{"compound": "Cu3SiTe4", "space_group": "I-42m", "method": "r²SCAN+rVV10", "remark": "with most of the surface rearranged", "elongation of the Wulff shape": 1, "Wulff shape flatness": 1.1, "average surface energy of the equilibrium crystal shape [J/m^2]": 0.557, "energy of formation of a 5 nm nanocrystal [eV atom⁻¹]": -0.004, "equilibrium morphology sphericity": 0.95}
{"compound": "Ge2AsTe4", "space_group": "C2/m", "method": "r²SCAN+rVV10", "elongation of the Wulff shape": 1.06, "Wulff shape flatness": 1.26, "percentage area of the main crystallographic form in the equilibrium habit [%]": 24, "average surface energy of the equilibrium crystal shape [J/m^2]": 0.30, "energy of formation of a 5 nm nanocrystal [eV atom⁻¹]": 0.107, "equilibrium morphology sphericity": 0.92}
{"compound": "PbS3", "space_group": "P21/m", "method": "r²SCAN+rVV10", "elongation of the Wulff shape": 1.76, "Wulff shape flatness": 1.34, "percentage area of the main crystallographic form in the equilibrium habit [%]": 36, "average surface energy of the equilibrium crystal shape [J/m^2]": 0.26, "energy of formation of a 5 nm nanocrystal [eV atom⁻¹]": -0.192, "equilibrium morphology sphericity": 0.85}
{"compound": "CaGa2O4", "space_group": "P21/c", "method": "r²SCAN", "remark": "with most of the surface rearranged", "elongation of the Wulff shape": 1.061, "Wulff shape flatness": 1.16, "percentage area of the main crystallographic form in the equilibrium habit [%]": 17, "average surface energy of the equilibrium crystal shape [J/m^2]": 1.25, "energy of formation of a 5 nm nanocrystal [eV atom⁻¹]": -2.325, "equilibrium morphology sphericity": 0.95}
{"compound": "CaV2O6", "space_group": "C2/m", "method": "r²SCAN", "elongation of the Wulff shape": 1.09, "Wulff shape flatness": 1.194, "percentage area of the main crystallographic form in the equilibrium habit [%]": 24, "average surface energy of the equilibrium crystal shape [J/m^2]": 0.65, "energy of formation of a 5 nm nanocrystal [eV atom⁻¹]": -2.744, "equilibrium morphology sphericity": 0.92}
{"compound": "ScTi2Co3", "space_group": "P4/mmm", "method": "r²SCAN+rVV10", "elongation of the Wulff shape": 1, "Wulff shape flatness": 1.018, "percentage area of the main crystallographic form in the equilibrium habit [%]": 36, "average surface energy of the equilibrium crystal shape [J/m^2]": 2.52, "energy of formation of a 5 nm nanocrystal [eV atom⁻¹]": -0.118, "equilibrium morphology sphericity": 0.96}
{"compound": "Nb2IrAl3", "space_group": "P63/mmc", "method": "r²SCAN", "elongation of the Wulff shape": 1.24, "Wulff shape flatness": 1, "average surface energy of the equilibrium crystal shape [J/m^2]": 2.17, "energy of formation of a 5 nm nanocrystal [eV atom⁻¹]": -0.437, "equilibrium morphology sphericity": 0.95}
{"compound": "Mn2FeSi", "space_group": "F-43m", "method": "r²SCAN", "elongation of the Wulff shape": 1, "Wulff shape flatness": 1, "average surface energy of the equilibrium crystal shape [J/m^2]": 2.131, "energy of formation of a 5 nm nanocrystal [eV atom⁻¹]": -0.031, "equilibrium morphology sphericity": 0.97}
{"compound": "Ti3Co4Ga", "space_group": "R-3m", "method": "r²SCAN", "elongation of the Wulff shape": 1, "Wulff shape flatness": 1.02, "average surface energy of the equilibrium crystal shape [J/m^2]": 2.464, "energy of formation of a 5 nm nanocrystal [eV atom⁻¹]": -0.214, "equilibrium morphology sphericity": 0.95}
{"compound": "LaNiGe2", "space_group": "Cmcm", "method": "r²SCAN+rVV10", "elongation of the Wulff shape": 1.14, "Wulff shape flatness": 1.01, "percentage area of the main crystallographic form in the equilibrium habit [%]": 35, "average surface energy of the equilibrium crystal shape [J/m^2]": 1.383, "energy of formation of a 5 nm nanocrystal [eV atom⁻¹]": -0.625, "equilibrium morphology sphericity": 0.96}
{"compound": "ScHf5N4", "space_group": "C2/m", "method": "r²SCAN", "elongation of the Wulff shape": 1.01, "Wulff shape flatness": 1.03, "percentage area of the main crystallographic form in the equilibrium habit [%]": 59.3, "average surface energy of the equilibrium crystal shape [J/m^2]": 1.77, "energy of formation of a 5 nm nanocrystal [eV atom⁻¹]": -1.369, "equilibrium morphology sphericity": 0.84}
{"compound": "LiBi", "space_group": "P4/mmm", "method": "r²SCAN+rVV10", "elongation of the Wulff shape": 1.14, "Wulff shape flatness": 1, "average surface energy of the equilibrium crystal shape [J/m^2]": 0.48, "energy of formation of a 5 nm nanocrystal [eV atom⁻¹]": -0.315, "equilibrium morphology sphericity": 0.92}